Task: estimate the DFT-r2SCAN result for the (110) ordered Mg0.5Hg0.5S surface (No. 123) (thickness t = 16.3 Å).
Answer: density of electronic states g(E) within roughly 0.2 eV on either side of the Fermi level 0.155 states/eV per atom

Q: What does PBE0@PBE give for AlN?
A: The computed largest gap near EF is 6.372 eV and the computed occupied-unoccupied gap is 6.372 eV.
In the lab, AlN (P63mc) shows a band gap of 6.2 eV (2H, 300 K).